Compound & Space group & Method & Result \\
\hline
rhodium(110) [Fm3̄m] on a magnesium silicon nitride (010) [Pna2₁] substrate & - & r2SCAN+rVV10 & shortest nearest-neighbor distance across the interface 2.04 Å; interface dipole (ID) 0.438 eV \\
Pnma Sb2S3(100) on P-4m2 AlInP2(100) [zincblende (110)], fit 4 & - & r2SCAN+rVV10 with HSE06 band edges & VBM of the film relative to the substrate -0.294 eV; CBM of the film relative to the substrate -0.696 eV \\
Sr2YO3 & Immm & r2SCAN meta-GGA & formation enthalpy -2.96 eV atom⁻¹ \\
zirconium in aluminum at 550 K & - & r2SCAN meta-GGA & solute relaxation volume 9.44 Å3 \\